compound  theory  remark  calculated Tauc gap [eV]  refractive index at 633 nm
amorphous Hf0.74Y0.15Si0.11O1.93  r2SCAN with HSE06's shift  a learned potential made the glass  5.56  2.008